Computed values

| Crystal | Case | Functional | Remark | Gallium 2p core-level binding energy minus its mean value in the film without defects [eV] |
|---|---|---|---|---|
| amorphous InGaZnO4 (a-InGaZnO4) | Ga atom (neighbours O at 1.79, 1.85, 1.88 and 1.92 Å; nearest metal Ga at 3.09 Å; 2.33 Å from the defect) at interstitial H (charge +1; as a hydroxyl; nearest metals Zn at 2.2 Å, Ga at 2.3 Å, In at 2.4 Å, In at 2.6 Å and Zn at 2.7 Å) | r2SCAN ΔSCF | not checked against measurements; a learned potential made the glass; without the cell's charged background, about 0.2 eV higher per unit of positive charge | 0.63 |